Task: estimate the r²SCAN+rVV10 result for orthorhombic La$_4$SbSe$_3$ (Cmmm, no. 65).
Answer: average Bader volume of La 23.8 Å3, average Bader volume of Sb 41.6 Å3 and average Bader volume of Se 33.8 Å3